Computed values

[harmonic transition-state theory on rev-vdW-DF2] reaction CH2CH* + O* → CH2C* + OH* on the Mo(111) surface (remark: this method missed its lab check on barriers): log10(kf/s⁻¹) at 200 °C, per site at unit coverages = 5.3, log10(kf/s⁻¹) at 300 °C, per site at unit coverages = 6.7, log10(kf/s⁻¹) at 400 °C, per site at unit coverages = 7.7, log10 kb (s⁻¹ per site, unit coverages) at 300 °C = 7.5
[harmonic transition-state theory on RPBE//rev-vdW-DF2] reaction Ru(dmbd)* + O* → Ru* + CH3C(CH2)C(CH2)(CH3)O* on Ru(0001), dmbd: 2,3-dimethylbutadiene (remark: the saddle is only one stage's, and another may be higher; DFT didn't follow the whole path): log10(kf/s⁻¹) at 200 °C, per site at unit coverages = -22.0, log10(kf/s⁻¹) at 300 °C, per site at unit coverages = -16.2, log10(kf/s⁻¹) at 400 °C, per site at unit coverages = -12.1, log10 kb (s⁻¹ per site, unit coverages) at 300 °C = 0.8